DFT results

[HSE06] InZnPd₂ (Fm3̄m, No. 225), V_Zn⁰ defect, 32-atom cell, from the pure elements (remark: doubtful: it includes the strain energy of another functional's geometry): formation energy = 1.51 eV
[LDA] ordered InSe₀.₅S₀.₅ (Imm2, No. 44), V_In⁰ defect (site 1 of 4), 32-atom cell, from the pure elements (remark: doubtful: it includes the strain energy of another functional's geometry): formation energy = 2.71 eV
[PBEsol] ScHfZr6 (Amm2), neutral Hf-on-Sc antisite, 32-atom cell, from the pure elements: formation energy = 0.08 eV
[PBEsol] PtCo₃Fe₃Mn (P4mm, No. 99), Fe_Pt⁰ defect, 32-atom cell, from the pure elements (remark: not the ground state): formation energy = 1.12 eV
[rVV10] Ge₂BiGaTe₅ (R3m, No. 160), Ge_Bi⁰ defect, 36-atom cell, from the pure elements: formation energy = 0.25 eV
[SevenNet-0 (machine-learned potential)] Cs4Cu2SbBi (Amm2), neutral Sb vacancy, 32-atom cell, from the pure elements: formation energy = 2.04 eV
[PBEsol] ZnRh₃Sr₂ (R3̄m, No. 166), V_Zn⁰ defect, 24-atom cell, from the pure elements: formation energy = 2.29 eV
[r²SCAN] Bi₃Hf₂Cu (P4̄m2, No. 115), Hfᵢ⁰ defect, 24-atom cell, from the pure elements: formation energy = 1.37 eV
[HSE06] Hf3CuZn8 (Cm), neutral N interstitial, 36-atom cell, from the pure elements (remark: doubtful: it includes the strain energy of another functional's geometry): formation energy = -0.60 eV
[PBEsol] La₄CSe₃ (P2/c, No. 13), V_Se⁰ defect (site 3 of 3), 32-atom cell, from the pure elements: formation energy = 4.51 eV
[PET-OMAD-S (machine-learned potential)] PdW₄Ta₅ (P4/mmm, No. 123), V_Ta⁰ defect (next to 4 Pd, 6 Ta and 4 W), 40-atom cell, from the pure elements: formation energy = 2.82 eV
[PET-MAD-S 1.6 (machine-learned potential)] LaHfGe3 (P63/mmc), neutral Hf vacancy, 30-atom cell, from the pure elements: formation energy = 1.93 eV
[PBEsol] CsNiBr3 (P63/mmc), neutral Ni vacancy, 30-atom cell, from the pure elements: formation energy = 1.18 eV
[HSE06] Zr4GaC2 (Cmcm), neutral Zr vacancy (4-fold site), 42-atom cell, from the pure elements (remark: doubtful: it includes the strain energy of another functional's geometry): formation energy = 6.74 eV
[r²SCAN+SOC] InCu₄La (F4̄3m, No. 216), V_Cu⁰ defect, 24-atom cell, from the pure elements: formation energy = 0.87 eV
[rVV10] TiHf₃S₂Se₆ (C2/m, No. 12), V_Hf⁰ defect (next to 4 S and 2 Se), 36-atom cell, from the pure elements: formation energy = 6.85 eV